| crystal | space group | functional | m$_{e}$* [m_e] |
|---|---|---|---|
| TaNb$_{3}$Co$_{4}$Si$_{4}$ | P$\bar{4}$3m | r2SCAN meta-GGA | 0.24 |
| GaAl$_{5}$As$_{5}$Sb | P3m1 | HSE06 hybrid DFT | 0.12 |